amorphous GaZnO_x (Ga/Zn = 1/2), Zn atom (with a share of the trapped electrons; neighbours O at 1.93, 1.98 and 2.08 Å; nearest metal Zn at 2.43 Å; 1.8 Å from the defect) at an O vacancy (charge 0; the missing O was bonded to 1 Ga and 3 Zn; nearest metals Zn at 1.4 Å, Zn at 1.8 Å, Zn at 1.8 Å, Ga at 3.2 Å and Zn at 3.2 Å) by LAK on r²SCAN geometries (remark: such values missed their lab check; a learned potential made the glass; includes a lasting rearrangement of the glass) => quadrupole coupling C_Q of ⁶⁷Zn 22.6 MHz, field-gradient asymmetry η 0.72
bare W(110), surface W atom (bonded to 10 W, and to O of the adsorbate; level with the adsorbate-free surface's top heavy atom; one of 2 alike) beside the adsorbed product of the step OH* → O* + H* (earlier: OH is adsorbed alone), coverage 0.88 per nm² by r²SCAN ΔSCF on r²SCAN+rVV10 geometries (remark: its lab check passed, but had no case like this; the product may have lower forms) => core-level W 4f7/2 binding energy (from the Fermi level, calibrated to one measured line) 31.32 eV, core-level W 4f7/2 binding-energy shift (relative to the substrate's own line) -0.08 eV, initial-state part of the W 4f7/2 shift (relative to the substrate's own line) 0.06 eV, final-state (screening) part of the W 4f7/2 shift (relative to the substrate's own line) -0.14 eV
a shorted capacitor of wurtzite Al0.67Sc0.33N (0001) on Mo(110) and under W(110), 8 cation planes thick, ordered alloy with zigzag chains of the rarer cation, bcc Mo and bcc W strained to fit the film, abrupt single-domain model, at the bottom electrode by LDA on r²SCAN+rVV10 geometries (remark: the same calculation in r2SCAN+rVV10 missed its lab check; includes any change in the interface's bonding) => change in the electron barrier on polarization switching (pointing away from the electrode minus toward it) -0.28 eV
borophosphosilicate glass (Si28B6P4O75, B:P:Si = 3:2:14), reaction B-O + HBr → B-Br + H-O of one molecule with one B-O bond, single site picked for low TS energy, d(B–O) = 1.38 Å, attacked B coordination 3 O, leaving O coordination 1 B + 1 Si, ∠B–O–Si = 127° by r²SCAN+rVV10 (remark: this method missed its lab check on reaction energies; the glass is a bond-switching model) => reaction energy (from the free gas and the empty glass, negative if favourable) 0.05 eV
formation of RuCl3* and CH3CH(CH2)CH3* from Ru(CH3CH(CH2)CH3)Cl3* on RuAl(110) terminated by both Al and Ru atoms by optB88-vdW//rev-vdW-DF2 (remark: the same calculation in rev-vdW-DF2 missed its lab check) => activation barrier from the adsorbed reactant 0.70 eV
baddeleyite-type HfO2, sulfur–fluorine defect pair (S_O–F_i), charge-state-specific ground-state geometry by HSE06 (remark: not checked against measurements) => relaxation volume (charge -1, Fermi level at the valence band top) 8.2 Å³, relaxation volume (charge -1, Fermi level at the conduction band bottom) 8.2 Å³, slope of the formation energy with tensile biaxial strain in the (001) plane (charge -1, Fermi level at the valence band top) -240 meV/%, slope of the formation energy with tensile strain under uniaxial stress along [100] (charge -1, Fermi level at the valence band top) -53 meV/%
HfO4Zr (space group No. 7), carbon–silicon defect pair (C_O–Si_Hf), polar orthorhombic phase, Hf and Zr in alternate (001) planes, charge +2, at a 4-fold site of O, C1 symmetry, local vibrational mode: the 3rd highest of 3, shared by the defect's Si and C by HSE06 at r²SCAN's lattice (remark: its lab check passed, but had no case like this; may lie within the host's longitudinal optical band) => harmonic wavenumber 857 cm-1
free-standing α-Al2O3(11-20) slab (corundum, R-3c) with 6 cation layers, Miller indices refer to a 4.8 × 4.8 × 13.0 Å cell, 1 O per 36 Å² cell on each surface replaced by 2 Cl each by r²SCAN+rVV10 (remark: not checked against measurements) => mean bond length of Cl bound to 2 cations (at the surface) 2.34 Å, mean Bader charge of Cl bound to 2 cations (at the surface) -0.82 e, mean bond length of O bound to 3 cations (at the surface) 1.82 Å, mean Bader charge of O bound to 3 cations (at the surface) -1.66 e, mean bond length of O bound to 4 cations (at the surface) 1.97 Å, mean Bader charge of O bound to 4 cations (at the surface) -1.68 e
Si4O5N2 (amorphous), one H2 molecule, at one cell's bottleneck, in a ring of 7 Si, 4 N and 3 O atoms, centred 2.22 Å from the nearest atom of the undisturbed glass, closest contact H to O 2.25 Å by r²SCAN+rVV10 (remark: not checked against measurements; a learned potential made the glass) => barrier to permeation (highest point of the easiest path through the glass, relative to the free gas) 0.24 eV, barrier to diffusion (highest point of the easiest path through the glass, relative to the lowest site) 0.36 eV, zero-point correction to the barrier to permeation 0.12 eV
wet-etch step in which HCl in water breaks the Ga-N bond of the GaN cluster model Ga(OH)F(H2O)-NHGa(OH)2(H2O), 3 additional explicit water molecules, 1 M preassociated etchant, incoming ligand binds to the metal first by ωB97M-V/C-PCM//B3LYP-D4 (remark: this method missed its lab check; includes the metal's uptake of water; the metal may hold too few waters; forms with a further bridge, which can be much lower, were left out) => Gibbs energy of the reactant complex relative to the separated reactants (25 °C) -58.1 kJ/mol, Gibbs energy of the first transition state relative to the separated reactants (Ga-Cl forms, 25 °C) -11.3 kJ/mol, Gibbs energy of the intermediate relative to the separated reactants (with the bond whole and a new group other than water on the metal, 25 °C) -44.5 kJ/mol, Gibbs energy of the second transition state relative to the separated reactants (Ga-N breaks, 25 °C) -11.4 kJ/mol, Gibbs energy of the product complex relative to the separated reactants (25 °C) -66.7 kJ/mol
zinc-blende AsGa, silicon–vacancy defect pair (Si_Ga–V_Ga), charge 0, spin 1, about C1 symmetry, nucleus: As with 1 Si at 2.36 Å and 2 Ga at 2.46 to 2.48 Å, 3.9 Å from the atom with the most spin by PBEsol on HSE06 geometries (remark: the ground state is unsure; the sign means little, as η is near 1) => quadrupole coupling eQVzz/h of ⁷⁵As 60.7 MHz
Li/Sc co-substituted wurtzite ZnO with cation-site fractions of 4.17% Li and 4.17% Sc, zero stress, one Zn44Li2Sc2O48 SQS supercell, best unconstrained minimum-energy path found for switching 48 f.u. by LDA (remark: not checked against measurements) => switching barrier 61.8 meV per formula unit
the reaction HCOOH* → CHOH* + O* on Ru(10-15) precovered with 1.8 (Cp) per nm², 1.69 nm² cell by r²SCAN+rVV10//rev-vdW-DF2 (remark: not checked against measurements) => reaction energy (each species adsorbed separately) -0.92 eV
hafnon (HfO4Si), silicon–silicon defect pair (Si_Hf–Si_Hf), charge -1, spin 1/2, about C1 symmetry, nucleus: Hf with 8 O at 2.06 to 2.31 Å, 3.19 Å from the atom with the most spin by HSE06 (remark: this charge is never the stable one) => net spin on the atom (in its Voronoi cell) 0.000 electrons, net d spin on the atom (in its PAW sphere) -0.001 electrons
amorphous HfO2 on amorphous InGaZn4O7, Zn vacancy with added H (charge -1; 1.4 Å into the amorphous InGaZn4O7 from the interface; nearest its centre are H at 1.5 Å, O at 2.0 Å and O at 2.0 Å) in a stack by PBEsol on HSE06 geometries (remark: atoms' shifts narrowly missed their lab check; one small model of the interface; includes a wider rearrangement of the stack; the passivant doesn't stay bonded at the defect) => initial-state O 1s binding-energy shift caused by the defect (mean over 2 atoms 2.0 Å from the defect's centre, the lower in value of 2 sorts there) 0.04 eV, initial-state O 1s binding-energy shift caused by the defect (one atom 2.0 Å from the defect's centre, the higher in value of 2 sorts there) 0.58 eV, initial-state In 3d binding-energy shift caused by the defect (one atom 2.2 Å from the defect's centre) -0.13 eV, initial-state O 1s binding-energy shift caused by the defect (one atom 2.2 Å from the defect's centre) -0.03 eV, initial-state Ga 2p binding-energy shift caused by the defect (one atom 2.4 Å from the defect's centre) 0.40 eV, initial-state O 1s binding-energy shift caused by the defect (one atom 2.5 Å from the defect's centre) 0.11 eV
polar orthorhombic (Pca21) Hf0.5Zr0.5O2 with Ti on 12.5% of the cation sites, clamped to the polar phase's (111) plane at +2% biaxial strain, in its own lowest orientation, one quasi-random Hf14Zr14Ti4O64 cell by r²SCAN+rVV10 => volume per cation site 33.82 Å³, mean in-plane stress (positive if tensile) 4.6 GPa
gas-phase oxidative addition Rh(EtCp)(CO) + CH3CH2I → Rh(C2H5)(EtCp)I(CO) by transition-state theory with Eckart tunneling on PW6B95-D3(BJ)//ωB97X-D3(BJ) (remark: the same calculation in ωB97M-V missed its lab check on rates; overstated, as the saddle lies below the reactants; may be far slower at low pressure; backside and radical paths weren't searched) => log10 of the rate constant in cm³ molecule⁻¹ s⁻¹ (100 °C, high-pressure limit) -12.8, log10 of the rate constant in cm³ molecule⁻¹ s⁻¹ (200 °C, high-pressure limit) -13.5, log10 of the rate constant in cm³ molecule⁻¹ s⁻¹ (300 °C, high-pressure limit) -13.9, log10 of the rate constant in cm³ molecule⁻¹ s⁻¹ (400 °C, high-pressure limit) -14.1
tetragonal Si3W5 (space group No. 140), W5Si3-type, (110)[001] shear, other stress components relaxed by PBEsol => true shear stress (at 21% shear strain) 14.9 GPa, true shear stress (at 24.5% shear strain) 15.8 GPa, true shear stress (at 26.2% shear strain) 15.8 GPa, true shear stress (at 28% shear strain) -0.71 GPa
diamond-cubic Ge (space group No. 227), antimony–vacancy pair (E center) (Sb_Ge–V_Ge), at the measured lattice, charge -2, spin 1/2, about Cs symmetry, nucleus: Ge with 4 Ge at 2.45 to 2.49 Å, 4.3 Å from the atom with the most spin, mean of 2 alike by DD-PBE0 on HSE06 geometries (remark: probably depends on the cell's size) => net spin on the atom (in its Voronoi cell) 0.031 electrons
the reaction Ir(MeCp)(chd)* + O* → Ir(MeCp)* + cyclo[CH(O)CHCH2CH2CHCH]* on Ir(211), chd: 1,3-cyclohexadiene by harmonic transition-state theory on rev-vdW-DF2 (remark: this method missed its lab check on barriers; an adsorbate's ring lies on the surface, and has nearly left its metal; a much lower path may exist; only an estimate, as no saddle converged) => log10 of the forward rate constant in s⁻¹ (200 °C, per site at unit coverages) -17.5, log10 of the forward rate constant in s⁻¹ (300 °C, per site at unit coverages) -12.1, log10 of the forward rate constant in s⁻¹ (400 °C, per site at unit coverages) -8.3
Na on Zr's site in amorphous ZrB2, mean over sites by PBEsol on r²SCAN geometries (remark: not checked against measurements; a learned potential made the glass; sites were chosen for an easy hop of the host's atom) => binding energy to a neighbouring Zr vacancy (positive if they attract) 0.17 eV, barrier to hop into a neighbouring Zr vacancy 0.48 eV, activation energy of the vacancy hop relative to Zr's own (barrier difference less binding) -1.31 eV
one Sr atom on free-standing monolayer 1T-HfS2 with two S vacancies, one in each face and as close as they can be, where it lands by r²SCAN+rVV10 => Bader charge of Sr 1.47 e, shortest Sr-S distance 2.82 Å, shortest Sr-Hf distance 3.54 Å
bare Cu(111), Si atom (bonded to 3 O and C) of intact adsorbed (3-aminopropyl)triethoxysilane, coverage 0.67 per nm² by RPBE ΔSCF on r²SCAN+rVV10 geometries (remark: not checked against measurements; the hole is probably overscreened in this small cell) => core-level Si 2p3/2 binding-energy shift (relative to Si bonded to 3 O and C in gaseous APTES, after adding the adsorbate-free surface's work function) -0.20 eV
cubic Al3InP4 (space group No. 215), fluorine at the phosphorus position, ordered alloy, at the chemical-potential limit that minimizes the defect formation energy, μ_F = -4.92 eV and μ_P = -0.76 eV referenced to the elements by r²SCAN with HSE06 band edges (remark: not checked against measurements) => formation energy with Fermi level at valence band top (charge +2) 0.86 eV, formation energy with Fermi level at valence band top (charge +1) 1.88 eV, formation energy with Fermi level at valence band top (charge 0) 2.65 eV, formation energy with Fermi level in mid gap 2.65 eV